amorphous InGaZnO4, In atom (neighbours O at 2.09, 2.12, 2.13, 2.18 and 2.27 Å; nearest metal Ga at 3.06 Å; 4.82 Å from the defect) at an O vacancy (charge +1; the missing O was bonded to 3 In and 1 Zn; nearest metals In at 1.8 Å, Zn at 1.9 Å, In at 2.5 Å, In at 2.6 Å and Ga at 3.5 Å) | LAK on r²SCAN geometries (remark: a learned potential made the glass; this form is never the stable one in HSE06) | local s spin magnetization inside the PAW sphere 0.001 electrons | p component of the local spin magnetization in the PAW sphere 0.001 electrons | d-projected spin population within the atomic PAW sphere 0.001 electrons